With PBEsol, we obtain for a neutral platinum-on-manganese antisite defect (Pt_{Mn}) in MnPt2Ni5 (space group #47) (supercell size: 32 atoms) a DOS near E_F (about ±0.4 eV) of 1.475 states/eV per atom, a spin polarization near the Fermi level of -22.12 %, a total magnetic moment per cell of 22.8 Bohr magnetons and a largest single-site spin moment (m_max) of 3.283 Bohr magnetons.

With AM05, we obtain for substitutional silicon on the aluminum site (Si_{Al}) (next to 6 Ag and 4 Al) in YAg7Al5 (space group #5) (1 in every 10 substituted) a DOS near E_F (about ±0.4 eV) of 0.295 states/eV per atom.

Calculations on Rb substituting for Cs in CsTcCl6 (space group R-3m) (1 in 4) with r2SCAN (remark: doubtful: the average over energy may be far from the value at the Fermi level itself, and can even change the other way) yield a DOS near E_F (about ±0.4 eV) of 0.901 states/eV per atom.

With HSE06, we obtain for P substituting for Si (site 5 of 7) in GeSi15 (space group R3) (1 in 30) a DOS near E_F (about ±0.4 eV) of 0.165 states/eV per atom.

With r2SCAN, we obtain for substitutional bismuth on the antimony site (Bi_{Sb}) in Zr5FeSb3 (space group #193) (1 in every 12 substituted) a DOS near E_F (about ±0.4 eV) of 0.603 states/eV per atom, a spin polarization near the Fermi level of 5.29 % and a largest single-site spin moment (m_max) of 2.446 Bohr magnetons.

Calculations on Ti2NAs (space group R3m) with HSE06 yield a DOS near E_F (about ±0.4 eV) of 0.175 states/eV per atom.

With HSE06, we obtain for a neutral Cu interstitial in Ge2Si5C5Sn2 (space group R3m) (42-atom cell) a DOS near E_F (about ±0.4 eV) of 0.079 states/eV per atom.

Calculations on substitutional molybdenum on the niobium site (Mo_{Nb}) in niobium gallium carbide MAX phase (1 in every 16 substituted) with PBEsol yield a DOS near E_F (about ±0.4 eV) of 0.404 states/eV per atom.

Calculations on substitutional lithium on the silver site (Li_{Ag}) (site 1 of 2) in Pt5Ag3 (space group #12) (1 in every 9 substituted) with HISS yield a DOS near E_F (about ±0.4 eV) of 0.517 states/eV per atom.

Calculations on HfZrPt2 (space group #99) with r2SCAN+SOC yield a DOS near E_F (about ±0.4 eV) of 0.780 states/eV per atom.

Calculations on spinel LiCo2O4 with BEEF-vdW yield a DOS near E_F (about ±0.4 eV) of 0.764 states/eV per atom, a spin polarization near the Fermi level of -57.38 % and a largest single-site spin moment (m_max) of 0.406 Bohr magnetons.

Calculations on TiTaNb6 (space group Amm2) with r2SCAN+rVV10 yield a DOS near E_F (about ±0.4 eV) of 1.357 states/eV per atom.

With LDA, we obtain for Mg3Au2Ge4 (space group C2/m) (remark: doubtful) a DOS near E_F (about ±0.4 eV) of 0.305 states/eV per atom.

With r2SCAN, we obtain for Pt2NiCu2Al7 (space group #8) a DOS near E_F (about ±0.4 eV) of 0.417 states/eV per atom.

Calculations on substitutional aluminum on the titanium site (Al_{Ti}) in C15 TiCo2 (space group #227) (1 in every 8 substituted) with PBEsol yield a DOS near E_F (about ±0.4 eV) of 1.395 states/eV per atom.

Calculations on a neutral missing aluminum atom (v_{Al}) (next to 6 Al and 8 Sc) in Sc4IrAl3 (space group #47) (supercell size: 32 atoms) with r2SCAN+SOC yield a DOS near E_F (about ±0.4 eV) of 0.445 states/eV per atom.

Calculations on substitutional nickel on the tin site (Ni_{Sn}) in IrSn2 (space group #225) (1 in every 16 substituted) with PBEsol yield a DOS near E_F (about ±0.4 eV) of 0.502 states/eV per atom.

With r2SCAN+SOC, we obtain for substitutional platinum on the silver site (Pt_{Ag}) in La2AgCu3Al4 (space group #115) (1 in every 4 substituted) a DOS near E_F (about ±0.4 eV) of 0.589 states/eV per atom.

Calculations on Ir3S8 (space group #148) with optB88-vdW yield a DOS near E_F (about ±0.4 eV) of 0.269 states/eV per atom.

With r2SCAN+rVV10, we obtain for substitutional manganese on the nickel site (Mn_{Ni}) in NiGa5 (space group #140) (1 in every 4 substituted) (remark: doubtful) a DOS near E_F (about ±0.4 eV) of 0.365 states/eV per atom.

Calculations on Ni2Au2In (space group #15) with PBEsol yield a DOS near E_F (about ±0.4 eV) of 0.670 states/eV per atom.

With HSE06, we obtain for a neutral missing nitrogen atom (v_{N}) (site 5 of 6) in HfZrTi4N6 (space group #156) (supercell size: 48 atoms) a DOS near E_F (about ±0.4 eV) of 0.316 states/eV per atom.

With PBEsol, we obtain for TaIr2 (space group #141) a DOS near E_F (about ±0.4 eV) of 0.507 states/eV per atom, a shear modulus (VRH average) of 158.1 GPa, a VRH Young's modulus of 409.0 GPa, a C11 of 516.1 GPa, a C12 of 263.2 GPa and a C13 of 226.2 GPa.

Calculations on a neutral C vacancy (site 4 of 8) in Ta4MoSi3C8 (space group P3m1) (48-atom cell) with r2SCAN yield a DOS near E_F (about ±0.4 eV) of 0.387 states/eV per atom.

With HSE06, we obtain for ScZnGaAl (space group #47) a DOS near E_F (about ±0.4 eV) of 0.250 states/eV per atom.

Calculations on YPt2Al3 (space group #191) with r2SCAN+SOC yield a DOS near E_F (about ±0.4 eV) of 0.366 states/eV per atom.

With r2SCAN, we obtain for substitutional nickel on the platinum site (Ni_{Pt}) in Y2Pt (space group #62) (1 in every 8 substituted) a DOS near E_F (about ±0.4 eV) of 0.900 states/eV per atom.

With PBEsol, we obtain for substitutional platinum on the ruthenium site (Pt_{Ru}) (site 1 of 2) in 9R-barium ruthenium trioxide (1 in every 6 substituted) a DOS near E_F (about ±0.4 eV) of 0.557 states/eV per atom.

With r2SCAN, we obtain for substitutional phosphorus on the tellurium site (P_{Te}) (site 2 of 3) in PtPd3Te8 (space group #12) (1 in every 24 substituted) a DOS near E_F (about ±0.4 eV) of 0.417 states/eV per atom.

Calculations on Ta4V2C3 (space group #156) with mBEEF yield a DOS near E_F (about ±0.4 eV) of 0.379 states/eV per atom.

Calculations on LaYGaAl (space group F-43m) with r2SCAN yield a DOS near E_F (about ±0.4 eV) of 0.426 states/eV per atom.

Calculations on Sr2CaTcO6 (space group I4/m) with PBEsol yield a DOS near E_F (about ±0.4 eV) of 0.514 states/eV per atom.